{"formula": "caesium silver indium chloride double perovskite", "xc": "HSE06", "theoretical smallest direct gap [eV]": 2.259}
{"formula": "Ca2BiI", "sg": "R-3m", "xc": "CAM-B3LYP", "theoretical smallest direct gap [eV]": 4.362}
{"formula": "ordered TiBr2.5I0.5", "sg": "Amm2", "xc": "r²SCAN", "theoretical smallest direct gap [eV]": 0.550}
{"formula": "CaZrSeO6", "sg": "P312", "xc": "HSE06", "theoretical smallest direct gap [eV]": 4.098, "hole conductivity effective mass (directional harmonic mean) [m0]": 5.566}
{"formula": "Ca2BiNbO6", "sg": "C2/m", "case": "-2% uniaxial strain along [010]", "xc": "r²SCAN", "theoretical smallest direct gap [eV]": 2.404}
{"formula": "TiMnCoSn", "sg": "F-43m", "xc": "r2SCAN+rVV10", "theoretical smallest direct gap [eV]": 0.341}
{"formula": "Fr2HfCl6", "sg": "P-3m1", "xc": "r2SCAN0", "theoretical smallest direct gap [eV]": 6.698}
{"formula": "AlGeTaO6", "sg": "P42nm", "case": "+1% uniaxial strain along [001]", "xc": "HSE06", "theoretical smallest direct gap [eV]": 3.694, "strain energy [meV/atom]": 1.300, "stress along the uniaxial loading direction (positive for tension) [GPa]": 4.314}
{"formula": "UCd2O5", "sg": "C2/c", "xc": "HSE06", "theoretical smallest direct gap [eV]": 3.926, "hole conductivity effective mass (directional harmonic mean) [m0]": 2.310}
{"formula": "C2H10N2S5", "sg": "P21212", "xc": "HSE06+D3(BJ)", "theoretical smallest direct gap [eV]": 2.213, "hole conductivity effective mass (directional harmonic mean) [m0]": 3.296}
{"formula": "Mg2CuScS4", "sg": "I-42m", "xc": "optB88-vdW", "theoretical smallest direct gap [eV]": 2.309}
{"formula": "C5H6N2O4", "sg": "P-1", "case": "at 1.5 GPa", "xc": "r2SCAN+D3(BJ)-ATM", "theoretical smallest direct gap [eV]": 3.560}
{"formula": "MgZn5Se2Te4", "sg": "P3m1", "case": "+2.25% uniaxial strain along [1-100]", "xc": "HSE06", "theoretical smallest direct gap [eV]": 1.597, "strain energy [meV/atom]": 2.459, "stress along the uniaxial loading direction (positive for tension) [GPa]": 1.337}
{"formula": "ordered Hg0.5Zn0.5Se", "sg": "Cm", "case": "+1.5% uniaxial strain along [11-20]", "xc": "HSE06", "theoretical smallest direct gap [eV]": 0.707, "strain energy [meV/atom]": 0.710, "stress along the uniaxial loading direction (positive for tension) [GPa]": 0.834}
{"formula": "SiSb4Te7", "sg": "P-3m1", "xc": "GW (G0W0@HSE06)", "remark": "doubtful", "theoretical smallest direct gap [eV]": 0.508}
{"formula": "Pt3S2Te2Se2", "case": "atomically thin sheet, +2% biaxial strain in its plane", "xc": "r²SCAN", "theoretical smallest direct gap [eV]": 1.208}